Calculated properties

r²SCAN run on LaIrSi3 [I4mm], (112) surface finished: surface formation energy = 1.38 J m⁻²
r2SCANh run on orthorhombic Sr23PdSn4O32 [No. 65] finished: calculated band-gap energy = 2.45 eV